DFT results

KAuO2(011) [Pmmm]/BaZnOS(110) [Cmcm] junction by r2SCAN+rVV10 with HSE06 band edges => valence band offset E_v(film) − E_v(substrate) -1.61 eV, conduction band offset E_c(film) − E_c(substrate) -2.09 eV
Ia-3 La2O3(110) on Pm-3m CsCl(110) by r2SCAN+rVV10 => work of separation 0.754 J/m2, minimum atom–atom distance between film and substrate 2.91 Å, interface dipole -0.283 eV